Simulation summary

- tetragonal Ni6 Sb1 (P4/mmm, tetragonal), Cu-on-Ni substitution (site 2 of 3), 1 in 24: r²SCAN a 3.500 Å, lattice constant c 7.216 Å, average distance from the impurity site to the 12 nearest atoms 2.477 Å, relative change in volume per atom 0.106 %
- triclinic Ba5 Ca4 Sr4 (P-1, triclinic): r²SCAN a 4.955 Å, b lattice parameter 12.31 Å, lattice constant c 12.31 Å
- rhombohedral aluminium carbide (R-3m, rhombohedral), As-on-C substitution (5-fold site), 1 in 27: r²SCAN a 3.367 Å, lattice constant c 25.17 Å, average distance from the impurity site to the 5 nearest atoms 2.319 Å, relative change in volume per atom 2.638 %
- cubic Al5 Se8 (F-43m, cubic): r²SCAN a 10.45 Å, calculated density 4.469 g/cc, mean NN distance 2.464 Å, shortest interatomic distance 2.419 Å
- trigonal Al4 Ga4 S1 Se7 (P3m1, trigonal): r²SCAN+D3(BJ) a 3.726 Å, lattice constant c 32.37 Å
- Hf4 S8 Te2 Zr1, P-on-S substitution (site 2 of 4) in a sheet, 1 in 24: r²SCAN a 3.688 Å, b lattice parameter 32.31 Å, vertical distance between the top and bottom atoms 4.073 Å, average distance from the impurity site to the 3 nearest atoms 2.516 Å, per-atom area change ΔA/A0 -0.498 %
- hexagonal In2 Rh3 Y3 (P6₃/mcm, hexagonal): r²SCAN a 8.160 Å, lattice constant c 5.884 Å
- Ca2Zn3 (P4/mbm): r²SCAN a 7.121 Å, lattice constant c 4.570 Å, calculated density 3.960 g/cc, mean NN distance 2.767 Å, shortest interatomic distance 2.494 Å
- tetragonal Al1 Ge4 Hf2 (P-4m2, tetragonal), Zn-on-Al substitution, 12.5% Zn: r²SCAN a 3.744 Å, lattice constant c 9.278 Å, average distance from the impurity site to the 4 nearest atoms 2.470 Å, relative change in volume per atom -0.224 %
- Al4 Fe3 Mn2, film with its surfaces parallel to the (10-10) planes, about 14 Å thick (on the ordered crystal's own axes): PBEsol a 4.075 Å, b lattice parameter 7.405 Å, mean NN distance 2.390 Å, vertical distance between the top and bottom atoms 12.99 Å
- monoclinic Se1 Te2 Zn3 (Cc, monoclinic): HSE06 a 7.344 Å, b lattice parameter 12.72 Å, lattice constant c 7.340 Å, calculated density 5.446 g/cc, mean NN distance 2.539 Å, conventional-cell β 109.4 deg
- AlVO4 (F-43m), P substituting for O, 1 in 16: PBEsol a 7.826 Å, average distance from the impurity site to the 2 nearest atoms 2.324 Å, relative change in volume per atom -5.128 %